First-principles data

GGA-PBEsol gives AlLa2 (space group P4/mmm) a theoretical bandgap energy of 0.0 eV.